Computed values

Within hybrid DFT (HSE06), the N_{O}–La_{Zr} complex in zirconium silicate [I41/amd, tetragonal] (remark: La_Zr–N_O(+5) may not be converged; La_Zr–N_O(+4) may not be converged; the host may rearrange around La_Zr–N_O(+4); the host may rearrange around La_Zr–N_O(+5)) is found to have an E(4+/5+) - E_VBM of 0.22 eV and an E_CBM - E(4+/5+) of 6.23 eV.

The H_{i} defect in calcium magnesium silicide [Pnma, orthorhombic] (at the chemical potential limit most favorable to the defect) was studied in r²SCAN with HSE06 band edges (remark: further charges may be stable), where its formation energy for EF in the middle of the band gap equals 0.82 eV.